At the r2SCAN+rVV10 level, trigonal Mn₆S₉Sb₂ (P3̄1m, trigonal) shows a density of 4.35 g/cm³, an energy above competing phases of 59 meV/atom and a cohesive energy of 3.99 eV/atom.
At the r2SCAN+D4 level, monoclinic HgO₆V₂ (C2/m, monoclinic) shows a density of 5.47 g/cm³ and an energy above competing phases of 21 meV/atom.
According to DFT (r2SCAN), monoclinic Ca₂LaO₆Ta (P2₁, monoclinic) has a density of 6.04 g/cm³, an energy above competing phases of -16 meV/atom and a cohesive energy of 6.76 eV/atom.
At the r2SCAN+rVV10 level, rhombohedral AsSbSe₃ (R3m, rhombohedral) shows a density of 5.75 g/cm³, an energy above competing phases of 41 meV/atom and a cohesive energy of 2.96 eV/atom.